K3NaFeCl6 in C2/m, no. 12 / r2SCAN+U+rVV10 shifted to the HSE06 gap / absorption threshold for vertical transitions at α = 1 μm⁻¹ 5.27 eV / calculated offset of the absorption onset above the band gap 1.39 eV / absorption threshold for vertical transitions at α = 10 μm⁻¹ 5.32 eV / direct optical absorption coefficient α at λ = 589 nm 0.00 per μm / maximum theoretical PV efficiency for a 0.5-micrometer-thick absorber (direct absorption only) 0.0 %
NiICl in C2/m, no. 12 / r2SCAN+U+rVV10 / b-axis hole mass mh,b 0.27 m_0 / hole effective mass along the c axis 11 m_0